Computed values

LDA gives TiNi2Ga (space group P4/mmm, No. 123) a density of states within about 0.2 eV of the Fermi level of 0.820 states/eV per atom and a mean Fermi velocity of 2.631 10⁵ m/s.

HSE gives Sr4PdAu3 (space group Pmm2) a density of states within about 0.2 eV of the Fermi level of 0.386 states/eV per atom.